Simulation summary

Compound, Case, Method, Displacement of V from the lattice site [Å]
monoclinic gallium sesquioxide, "vanadium substitutional on Ga, octahedral Ga site, charge +2", DFT (r2SCAN), 0.12